Simulation summary

[r²SCAN+rVV10] tetragonal Cs2CdSnTe4 (I-42m, no. 121): net magnetization = 0.00 Bohr magnetons per atom
[r²SCAN] triclinic KNaS2O7 (P-1, no. 2): ρ_calc = 2.59 g/cm^3, energy above the lowest-energy combination of other phases = -5 meV per atom, atomisation energy per atom = 4.30 eV/atom